DFT results

compound; system; theory; remark; C 1s core-electron binding energy (CEBE) from the adsorbate-free substrate's vacuum level on a scale anchored to one measured line [eV]
amorphous SiO2 with 4.1 OH per nm²; "C atom (in C6H6N; bonded to 2 C and N) of the adsorbed product of the step OH* + aniline → NHPh* + H2O, coverage 0.69 per nm²"; PBEsol ΔSCF on r2SCAN+rVV10 geometries; "its lab check passed, but had no case like this; one small patch, and a learned potential made the glass; the surface is metastable, as it has a lower form; the product may have lower forms"; 291.35